{"formula": "clean Ge(001) 2×1", "case": "reaction SbH3(g) → SbH2* + H* (dissociative adsorption; SbH2 goes to the Ge atom and H to the Sn atom) at the two atoms of one dimer (bare Ge and bare Sn), surface supercell of 2.56 nm²", "xc": "r²SCAN+rVV10", "TS distance between the Sb and Ge atoms that become bonded [Å]": 2.65, "TS distance between the H and Sn atoms that become bonded [Å]": 2.18, "TS bond length of the Sb–H bond that is cleaved [Å]": 1.90, "ν_i(TS), lower bound [cm⁻¹]": 705}